Task: estimate the r2SCAN+D3(BJ) result for TaSnSe4 in P2/m.
Answer: density of states at the Fermi level 0.470 states/eV per atom

Task: estimate the DFT-LDA result for Mn2GaAlGe2 in P4mm ((110)-plane biaxial strain: -2.4%, cell clamped out of plane).
Answer: density of states at the Fermi level 0.821 states/eV per atom, spin polarization near the Fermi level -71.12 % and highest spin magnetic moment among all atomic sites 1.494 μB

Task: estimate the DFT-LDA result for TaZn2 in Fd-3m.
Answer: density of states at the Fermi level 0.389 states/eV per atom

Q: What does vdW-DF-cx give for InMo in Pm-3m?
A: The density of states at the Fermi level is 0.892 states/eV per atom and the average Fermi velocity is 5.153 10⁵ m/s.

Q: What does r²SCAN give for WMo in Cmmm ((100)-plane biaxial strain: +1%)?
A: The density of states at the Fermi level is 0.464 states/eV per atom and the average Fermi velocity is 8.364 10⁵ m/s.

Task: estimate the WC result for In4Sb3I3 in P2/m.
Answer: density of states at the Fermi level 0.360 states/eV per atom

Q: What does GGA-PBE give for Ru3Rh2Al5 in P4/mmm ((100)-plane biaxial strain: +1%) (remark: doubtful: the k-mesh, or the interpolation on it, may be too coarse)?
A: The density of states at the Fermi level is 0.567 states/eV per atom.

Q: What does r²SCAN give for AuSbS2 in C2/m (under 0.5 GPa pressure)?
A: The density of states at the Fermi level is 0.204 states/eV per atom and the average Fermi velocity is 8.077 10⁵ m/s.

Q: What does GGA-PBE give for manganese in Im-3m?
A: The density of states at the Fermi level is 2.244 states/eV per atom, the average Fermi velocity is 3.136 10⁵ m/s and the energy relative to fcc is 77.47 meV per atom.

Task: estimate the BLYP result for platinum ((111)-plane biaxial strain: -1.2%).
Answer: density of states at the Fermi level 2.201 states/eV per atom, average Fermi velocity 3.653 10⁵ m/s, strain energy 2.344 meV per atom and average in-plane stress (tensile positive) -2.574 GPa

Q: What does r2SCAN+D4 give for indium bismuthide in Pmmn ((001)-plane biaxial strain: -3%, cell clamped out of plane)?
A: The density of states at the Fermi level is 0.382 states/eV per atom.

Task: estimate the revTPSS result for Bi2TiAlO6 in P4/mmm (under 9 GPa pressure).
Answer: density of states at the Fermi level 0.285 states/eV per atom

Q: What does WC give for HfTiN2 in Pmmn?
A: The density of states at the Fermi level is 0.301 states/eV per atom.

Task: estimate the DFT-LDA result for 1T-platinum diselenide in P-3m1.
Answer: density of states at the Fermi level 0.269 states/eV per atom

Q: What does GFN1-xTB (tight binding) give for NbMoSe2S2 in P3m1?
A: The density of states at the Fermi level is 0.967 states/eV per atom.

Q: What does GGA-PBEsol give for C15 HfV2 in Fd-3m?
A: The density of states at the Fermi level is 2.117 states/eV per atom.